Computed values

YScGaN3 in I4mm | PBE | calculated minimum direct band gap 0.725 eV
Zn₄SSe₂Te in P3m1, biaxial ε∥ = +0.8%, (0001) plane | PBE | cell volume per atom 24.4 A^3/atom